DFT results

Compound, Symmetry, Method, "Electrons per atom (filled shells, Tl 6s)", "Band centre from the valence band top (filled shells, Tl 6s) [eV]", "Electrons per atom (filled shells, Tl 6p)", "Electrons per atom (filled shells, Cl 3p)", "Band centre from the valence band top (filled shells, Cl 3p) [eV]"
Tl₄Ca₃Cl₁₀, "I4/mmm, No. 139", r²SCAN+rVV10, 2.0, -2.94, 0.6, 5.7, -1.17